DFT results

InGaZnO4 in the amorphous phase, O atom (neighbours Ga at 1.95 Å (which has 3 O), Ga at 1.96 Å (5 O), In at 2.06 Å (4 O); 2.37 Å from the defect) at an O vacancy (charge 0; the missing O was bonded to 2 In, 1 Ga and 1 Zn; nearest metals Ga at 1.4 Å, In at 2.0 Å, Zn at 2.5 Å, In at 2.7 Å and Zn at 3.2 Å), convolved with a 1 eV broadening function, energies calibrated on the observed peak of ZnO
functional: r2SCAN with half a core hole
remark: such values missed their lab check; a learned potential made the glass
oxygen K-edge photoabsorption onset (defined by σ reaching 0.25 Mb): 531.34 eV
O K-edge XAS intensity-weighted average energy (IWAE, 528–548 eV): 538.84 eV
O K-edge XANES peak energy (peak 1 of 3): 534.7 eV
position of the 2nd of 3 oxygen K-edge absorption peaks: 537.7 eV
position of the 3rd of 3 oxygen K-edge X-ray absorption peaks: 540.7 eV